Selenium-site bromine (site 2 of 2) in 4Hb-TaSe2 (space group P6_3/mmc) (1 in 32) was studied in MACE-MPA-0 (machine-learned potential) (remark: doubtful: it includes the strain energy of another functional's geometry), where its substitution energy equals 0.00 eV.
Within DFT-LDA, palladium-site rhenium in β-PdCu (1 in 16) (remark: doubtful: it includes the strain energy of another functional's geometry) is found to have a substitution energy of 1.87 eV.
Within MACE-MPA-0 (machine-learned potential), tin-site indium in monoclinic SrLa2SnO6 (space group P2_1/c) (1 in 4) is found to have a substitution energy of 0.47 eV.
La substituting for Ba (site 2 of 2) in BaSb (space group P-62m) (1 in 18) was studied in r2SCAN meta-GGA (remark: doubtful), where its substitution energy equals 0.12 eV.
Within DFT (PBEsol), vanadium-site titanium in tetragonal Cd2InVAs4 (space group I-4) (1 in 4) is found to have a substitution energy of -0.69 eV.
Within r2SCAN meta-GGA, chlorine-site oxygen in cubic Rb2NbCl6 (space group Fm-3m) (1 in 24) is found to have a substitution energy of -1.79 eV.
Bismuth-site indium (next to 1 Bi, 6 Ca and 1 Zn) in triclinic Ca2Zn2Bi3 (space group P-1) (1 in 12) was studied in MACE-MPA-0 (machine-learned potential), where its substitution energy equals 0.57 eV.
Scandium-site zirconium in monoclinic ScGe2 (space group C2/c) (1 in 10) was studied in HSE06 hybrid DFT, where its substitution energy equals -0.34 eV.
Within TM, aluminum-site cadmium (site 1 of 3) in tetragonal Sr2MgIn3Al4 (space group P-4m2) (1 in 16) (remark: doubtful: it includes the strain energy of another functional's geometry) is found to have a substitution energy of -0.25 eV.
Zn substituting for Al (site 1 of 2) in Ti3TaAl4 (space group C2/m) (1 in 16) was studied in r2SCAN+SOC, where its substitution energy equals 0.50 eV.
Tin-site titanium in ilmenite ZnSnO3 (1 in 8) was studied in DFT-LDA (remark: doubtful: it includes the strain energy of another functional's geometry), where its substitution energy equals -4.59 eV.
Sulfur-site nitrogen in trigonal Pu2O2S (space group P-3m1) (1 in 6) was studied in r2SCAN meta-GGA (remark: doubtful: it includes the strain energy of another functional's geometry), where its substitution energy equals 2.12 eV.